First-principles data

half-Heusler CoTiAs by HSE06 -> calculated band gap 1.75 eV
CuYTe₂ (P3m1, trigonal) by r2SCAN+rVV10 -> net magnetic moment 0.00 μB per atom